triclinic ordered In0.125Ga0.375Al0.5Sb0.5As0.5 (P1) | PBEsol (remark: doubtful: the gap is so narrow that the bands may be crossed or inverted) | calculated band gap: 0.11 eV
Nb2CP MAX phase, V_Nb⁰, 32-atom cell, from the pure elements | r2SCAN | formation energy: 3.70 eV